First-principles data

Q: What does r2SCAN+U give for CsCuO [P21/c]?
A: The magnetic moment is 0.0 μB per atom.